[PBEsol] nickel (Fm-3m, #225), tensile loading in the [211] direction, uniaxial stress state (remark: past the first instability in PBEsol): length of the most stretched Ni–Ni bond at 10% tensile strain = 2.623 angstrom, length of the most stretched Ni–Ni bond at 12.5% tensile strain = 2.668 angstrom, length of the most stretched Ni–Ni bond at 15% tensile strain = 2.714 angstrom, length of the most stretched Ni–Ni bond at 17.5% tensile strain = 2.761 angstrom, length of the most stretched Ni–Ni bond at 20% tensile strain = 2.807 angstrom, length of the most stretched Ni–Ni bond at 22.5% tensile strain = 2.854 angstrom